With r2SCAN, we obtain for tetragonal ScAgIn<sub>2</sub> (space group No. 123) (P4/mmm atomic arrangement with 67% mixed pairs) (remark: doubtful: the cells may differ in a second way, such as a distortion that only some of them made, so their differences needn't come from the stated change) an energy relative to the Fm-3m order of -125.1 meV/atom.